Computed values

[r²SCAN] (100)-oriented Zr2TiGa2 surface (P4/mbm), 3.5 Å film: net magnetic moment = 0.69 μB per atom
[HSE] (100)-oriented FeCuO surface (P4/nmm), 11.3 Å film (remark: not the ground state; doubtful: the cells may be in different spin or electronic states, so their differences needn't come from the stated change): net magnetic moment = 1.10 μB per atom